(106) Sn₂Mg₂Ba surface (P4/nmm), Mg₃Sn termination above MgSn₃ by DFT (r2SCAN) → surface energy 0.7 J/m²
(010) InDy₃S₆ surface (Pnnm), half a plane of In termination above S, from the bulk band edges by DFT (r2SCAN) (remark: 4f levels left out) → electron affinity 5.0 eV